| Crystal | Symmetry | Theory | Remark | Result | measured |
|---|---|---|---|---|---|
| monoclinic AgCuCoF6 | Pc, no. 7 | r²SCAN+U | - | magnetization M 0.00 μB/atom | - |
| orthorhombic HoRuGe | Pnma, no. 62 | PBE | - | calculated density 10.03 g cm⁻³; decomposition energy ΔE_d (compound minus competing phases) -25 meV atom⁻¹; DOS at E_F 0.80 per eV per atom | - |
| monoclinic Sr4MnFeN4 | Cm, no. 8 | r2SCAN | - | maximum local magnetic moment 2.58 μB; magnetization 0.00 T | - |
| orthorhombic sodium copper trifluoride | Pnma, no. 62 | r2SCAN | - | maximum local magnetic moment 0.75 μB; magnetization 0.00 T; energy by which FM order is favored over the best competing order -25 meV per magnetic atom | - |
| LiSbF6 | R-3 | r2SCAN | - | modulus of rigidity 20 GPa; E-modulus 44 GPa | - |
| LaCoO3 | P-1 | r2SCAN | - | magnetization M 0.40 μB/atom | LaCoO3 (phase not stated): saturation moment per atom 0.12 μB (10 K, tensile-strained epitaxial film on LSAT(110), magnetization curve) |
| orthorhombic Sc3RuC4 | Immm, no. 71 | r2SCAN | - | magnetization M 0.00 μB/atom | - |
| monoclinic Ca2RhNbO6 | P2_1/c, no. 14 | r2SCAN | - | high-frequency dielectric constant ε_∞ (r2SCAN) 7.51 | - |
| Cs2Al2O(AsO4)2 | P-1 | r2SCAN | - | calculated density 3.83 g cm⁻³; decomposition energy ΔE_d (compound minus competing phases) -30 meV atom⁻¹; atomisation energy per atom 4.91 eV/atom | - |
| Cu3TaTe4 | P-43m | HSEsol | - | calculated electronic band gap 1.76 eV | - |
| orthorhombic KHg(CN)3 | Cmcm, no. 63 | r²SCAN+rVV10 | - | calculated density 3.61 g cm⁻³; decomposition energy ΔE_d (compound minus competing phases) 408 meV atom⁻¹; atomisation energy per atom 4.70 eV/atom | - |
| hexagonal Lu5NiPb3 | P6_3/mcm, no. 193 | r2SCAN | - | volume 25.0 Å3/atom | - |
| Rb2Cu3O4 | R-3m | r²SCAN+rVV10 | the magnetic order is undecided | maximum local magnetic moment 0.57 μB; magnetization 0.24 T; energy by which FM order is favored over the best competing order 0.0 meV per magnetic atom | - |
| tetragonal SrUAu6Si2 | P4mm, no. 99 | PBE | - | calculated electronic band gap 0.00 eV | - |
| Mn4F13 | P1 | r²SCAN+rVV10 | the magnetic order is undecided | magnetization M 0.06 μB/atom | - |
| orthorhombic Be28Al3C14N3 | Imm2, no. 44 | r2SCAN | - | magnetization M 0.00 μB/atom | - |